Simulation summary

At the r2SCAN+rVV10 level, TaSeS (space group P6_3mc, no. 186) shows a total magnetic moment per atom of 0.00 Bohr magnetons per atom. At the r²SCAN level, Mn4CoRhGe4 (space group Pmm2, no. 25) shows a total magnetic moment per atom of 0.00 Bohr magnetons per atom. According to r2SCAN+rVV10, vacancy-ordered double perovskite Cs2TcCl6 (space group Fm-3m, no. 225) has a total magnetic moment per atom of 0.00 Bohr magnetons per atom. At the r²SCAN level, Os4Al5 (space group I4/mmm, no. 139) shows a total magnetic moment per atom of 0.00 Bohr magnetons per atom. At the r2SCAN+rVV10 level, MnCrS2 (space group C2/m, no. 12) shows a total magnetic moment per atom of 0.00 Bohr magnetons per atom. According to r2SCAN+rVV10, AcAsTe (space group Pnma, no. 62) has a total magnetic moment per atom of 0.00 Bohr magnetons per atom. At the GGA-PBE level, CuCo2O4 spinel shows a total magnetic moment per atom of 0.14 Bohr magnetons per atom. At the r²SCAN level, KInSn (space group Pnma, no. 62) shows a total magnetic moment per atom of 0.00 Bohr magnetons per atom. At the vdW-DF-cx level, Ba2LaN2 (space group P-3m1) shows a total magnetic moment per atom of 0.00 Bohr magnetons per atom. According to GGA-PBE, CrNb2Se4 (space group C2/m, no. 12) has a total magnetic moment per atom of 0.00 Bohr magnetons per atom. At the r2SCAN+rVV10 level, Cu2ZnO4 (space group Fd-3m, no. 227) shows a total magnetic moment per atom of 0.57 Bohr magnetons per atom. At the r²SCAN level, Ru2P (space group Fm-3m, no. 225) shows a total magnetic moment per atom of 0.00 Bohr magnetons per atom. According to GGA-PBEsol, YCo4Ge2 (space group P42/mnm) has a total magnetic moment per atom of 0.00 Bohr magnetons per atom. At the r²SCAN level, Rb2Be3(CN2)4 (space group C222, no. 21) shows a total magnetic moment per atom of 0.00 Bohr magnetons per atom. According to r2SCAN+U, SrMnO2 (space group Pnma, no. 62) has a total magnetic moment per atom of 0.00 Bohr magnetons per atom. At the r2SCAN+rVV10 level, Mn2Rh3Ge (space group I4/mmm, no. 139) shows a total magnetic moment per atom of 1.52 Bohr magnetons per atom. At the r²SCAN level, TiV(BO3)2 (space group R-3, no. 148) shows a total magnetic moment per atom of 0.30 Bohr magnetons per atom. At the r²SCAN level, KNiSn3 (space group Pm-3m, no. 221) shows a total magnetic moment per atom of 0.00 Bohr magnetons per atom. At the r²SCAN level, Li5Mn3P4 (space group I-42m, no. 121) (remark: the magnetic order is undecided) shows a total magnetic moment per atom of 0.33 Bohr magnetons per atom. According to r²SCAN, Co2Mn3TiO8 (space group C2/m) has a total magnetic moment per atom of 0.50 Bohr magnetons per atom. According to r²SCAN, Au3In (space group Pm-3m) has a total magnetic moment per atom of 0.00 Bohr magnetons per atom. At the r²SCAN level, Li4Mn4NiAs4 (space group P4mm, no. 99) shows a total magnetic moment per atom of 0.00 Bohr magnetons per atom. According to r²SCAN, PbZrS3 (space group Pnma, no. 62) has a total magnetic moment per atom of 0.00 Bohr magnetons per atom. At the r2SCAN+rVV10 level, HfOSe (space group R-3m, no. 166) shows a total magnetic moment per atom of 0.00 Bohr magnetons per atom.